## CrMoN₂ in R3̄m, No. 166
optB88-vdW results
remark: not the ground state
magnetic moment: 0.69 μB per atom

## MoNiSi in F4̄3m, No. 216
DFT (PBEsol) results
magnetic moment: 0.45 μB per atom

## NiClI, two-dimensional structure, biaxially strained in plane by +2.4%
DFT (PBE) results
remark: doubtful
magnetic moment: 0.67 μB per atom

## EuPd2Ge2 in P4/nmm, +0.75% biaxial strain in the (110) plane
DFT (PBE) results
magnetic moment: 1.38 μB per atom

## Fe3Ni5 in Pmm2, +1% biaxial strain in the (001) plane, other dimensions held
DFT-LDA results
magnetic moment: 1.37 μB per atom

## FeGa2Se4 in P-42m
DFT (PBEsol) results
remark: not the ground state
magnetic moment: 0.57 μB per atom

## LiTiTe₂ in P3̄m1, No. 164
revTPSS results
magnetic moment: 0.21 μB per atom

## RuCo in Pm-3m
DFT (PBE) results
magnetic moment: 0.84 μB per atom

## MnCoPtNi in Pmmm, No. 47, (001) biaxial strain, ε = -1.5%
DFT (PBE) results
magnetic moment: 1.08 μB per atom

## MnO in I4̄m2, No. 119
DFT-LDA results
magnetic moment: 0.00 μB per atom

## CdI2-type CoBr₂, ferromagnetically ordered
DFT-LDA results
magnetic moment: 0.94 μB per atom

## bcc Co
DFT (PBE) results
magnetic moment: 1.74 μB per atom
measured: saturation moment per atom 1.41 μB (bcc)